Q: What does r2SCAN+rVV10 give for a surface Ru atom (bonded to H and 9 Ru, and to S of the adsorbate; 0.1 Å above the adsorbate-free surface's top heavy atom; one of 2 alike) beside reacted H2S (split into S (on Ru) and 2 × H (on Ru)) on Ru(0001) (clean surface) (surface coverage 0.99 nm⁻²) (remark: other products may be lower)?
A: The bond length Ru-H is 1.84 Å, the shortest bond length Ru-Ru is 2.62 Å, the longest bond length Ru-Ru is 2.79 Å and the bond length Ru-S (to the adsorbate) is 2.31 Å.